AlAuNb4C2 (space group P-6m2), (11-20) facet, 7.8 Å film
functional: PET-OMat-S (machine-learned potential)
γ_surf: 2.26 J/m2

HP-clinoenstatite MgSiO3, Sb-for-Si substitution (SbSi), 1 in 12
functional: PBE0
remark: doubtful
computed largest E_g near the Fermi energy: 2.606 eV
observed: undoped MgSiO3 (enstatite, Pbca): band gap = 8.8 eV (300 K, normal-incidence specular reflectance)

VCsSSe2 (space group P-1)
functional: DFT-LDA
electronic density of states near the Fermi level (within about 0.2 eV): 0.342 states/eV per atom
spin polarization P close to the Fermi level: -27.99 %
largest local spin magnetic moment μ_spin: 0.865 μB

TlNO2 (space group P3121)
functional: HSE06 hybrid DFT
computed E_g^dir: 3.290 eV

PtPS (space group P213), (001) facet, 11.6 Å film
functional: sX-LDA
computed E_g^dir: 0.434 eV

K2Sb2SeTe3 (space group P1), neutral Se-on-Te antisite (site 2 of 3), 32-atom cell, from the pure elements
functional: DFT (PBEsol)
ΔE_f: -0.45 eV

GaCo4Se8 (space group F-43m), (001) facet, 15.0 Å film
functional: DFT (PBEsol)
work function: 5.00 eV

PbFe2SrBa2O9 (space group P-3m1)
functional: DFT (PBEsol)
cell volume per atom: 12.8 Å^3/atom

V2MgO6 (space group C2/c), (001) facet, 8.1 Å film
functional: r2SCAN+rVV10
computed E_g^dir: 3.099 eV

AgYSe2 (space group P-3m1)
functional: MACE-MPA-0+D3(BJ) (machine-learned potential)
elastic tensor component C44: 17.80 GPa
Poisson's ratio from the Hill-averaged bulk and shear moduli: 0.343
longitudinal acoustic velocity (polycrystalline average): 3.956 km/s
transverse sound velocity v_t of the polycrystalline aggregate: 1.932 km/s
Debye temperature from elastic constants: 226.0 K

HfTa5C6 (space group C2/m)
functional: r2SCAN meta-GGA
a-axis lattice constant: 5.494 Å
lattice constant b: 9.522 Å
unit-cell edge length c: 5.495 Å

Mn2Pd4SnSb (space group R-3m), Bi substituting for Sb, 1 in 4
functional: rev-vdW-DF2
electronic density of states near the Fermi level (within about 0.4 eV): 0.499 states/eV per atom
spin polarization P close to the Fermi level: -18.09 %
total magnetization of the cell: 33.99 μB
largest local spin magnetic moment μ_spin: 3.907 μB